DFT results

Q: What does PBEsol give for atomic silicon adsorbed on the Si-terminated (010) surface of TiSi2 in the C49 structure (most stable termination, unreconstructed) (remark: not checked against measurements; this ideal face wouldn't be stable in equilibrium)?
A: The effective formation energy (stoichiometric bulk reference, 300 °C) is -0.57 eV.

Q: What does PBEsol give for the Nb adatom on Al/Nb-terminated D022 Al3Nb(112) (ideal cut) (remark: not checked against measurements; its lowest form is Nb on Al's site plus Al adatom; uses lower magnetic states in which it wasn't relaxed)?
A: The effective formation energy (stoichiometric bulk reference, 300 °C) is 2.20 eV.